At the PET-MAD corrected by r2SCAN, by classical dynamics level, LiCaN (space group Pnma) (element: Li, temperature: 600, vacancies: 2) (remark: perhaps an upper limit) shows a log₁₀ Dtr of Li (or upper bound) at 600 K for a vacancy fraction of 2% on its sublattice (classical MD, DFT-corrected potential) of -5.57 cm²/s.
At the PET-MAD corrected by r2SCAN, by classical dynamics level, Li2TeO4 (space group C2/c) (element: Li, temperature: 600, vacancies: 2) (remark: perhaps an upper limit) shows a log₁₀ Dtr of Li (or upper bound) at 600 K for a vacancy fraction of 2% on its sublattice (classical MD, DFT-corrected potential) of -6.68 cm²/s.